Simulation summary

formula, symmetry, theory, remark, result
MnFe2Co4Pt2, P3m1, r2SCAN, -, magnetic moment 1.89 μB/atom
BaSr3Au4Si4, C2/m, WC, doubtful: it includes the strain energy of another functional's geometry, formation energy -0.66 eV/atom
Cr5Se4, I4/m, r2SCAN, "doubtful: a missing or small moment may come from starting with too little spin, or none", formation energy -0.17 eV/atom
RbMnSb, P4/nmm, rMS-RPBEl, not the ground state, magnetic moment 1.63 μB/atom